Formula  Space group  Case  Method  Remark  Result
hexagonal WC  P-6m2  vanadium diffusing interstitially  DFT-r2SCAN  -  Bader charge of V (at the transition state) 0.72 e; magnetic moment of V (at the transition state) 0 μB; relaxation volume (at the transition state) 14.9 Å³; shortest V-C distance (at the transition state) 2.14 Å; shortest V-W distance (at the transition state) 2.17 Å
α-cristobalite SiO2 (101) with silanol number α_OH = 4.9 nm⁻² (single silanols)  -  V atom (in Cl2HOV; bonded to O and 2 Cl, and to 2 O of the surface) of the adsorbed product of the step O-VCl3* + H2O + H2O → O-VCl2(OH)* + HCl + H2O (earlier: VCl4 binds at O-H and loses Cl as HCl), surface coverage 0.61 nm⁻²  r2SCAN on r2SCAN+rVV10 geometries  the product may have lower forms; less sure, as electrons probably drifted into a level that the hole pulls down  Bader charge of V (with the core hole, counting its charge) 1.78 e; local spin moment of V (with the core hole) 1.32 μB; adsorbate's gain of Bader electrons with the core hole (which overstates the charge transfer) 0.48
hexagonal TaB2  P6/mmm  vanadium substituting for Ta  DFT-r2SCAN  -  Bader charge of V 1.26 e; magnetic moment of V 1.18 μB; relaxation volume -2.6 Å³; shortest V-B distance 2.40 Å; shortest V-Ta distance 3.09 Å
tetragonal IrO2  P42/mnm  vanadium diffusing interstitially  DFT-r2SCAN  -  Bader charge of V (at the transition state) 1.77 e; magnetic moment of V (at the transition state) 1.29 μB; relaxation volume (at the transition state) 10.4 Å³; shortest V-O distance (at the transition state) 1.93 Å; shortest V-Ir distance (at the transition state) 2.43 Å
orthorhombic Ni2Si  Pnma  vanadium diffusing interstitially, short axis b, intermediate axis a, long axis c  DFT-r2SCAN  -  Bader charge of V (at the transition state) 0.95 e; magnetic moment of V (at the transition state) 0 μB; relaxation volume (at the transition state) 22.9 Å³; shortest V-Ni distance (at the transition state) 2.13 Å; shortest V-Si distance (at the transition state) 2.23 Å
tetragonal CuAl2  I4/mcm  vacancy-mediated vanadium diffusion, Al-site substitutional–vacancy pair, vacancy also on the Al site  DFT-r2SCAN  -  Bader charge of V (in the lowest state) 0.81 e; magnetic moment of V (in the lowest state) 2.37 μB; relaxation volume (in the lowest state) -10.2 Å³; shortest V-Al distance (in the lowest state) 2.79 Å; shortest V-Cu distance (in the lowest state) 3.18 Å
cubic Mo3Si  Pm-3n  vanadium diffusing interstitially  DFT-r2SCAN  -  Bader charge of V (in the lowest state) 0.47 e; magnetic moment of V (in the lowest state) 0 μB; relaxation volume (in the lowest state) 20.1 Å³; shortest V-Mo distance (in the lowest state) 2.23 Å; shortest V-Si distance (in the lowest state) 2.29 Å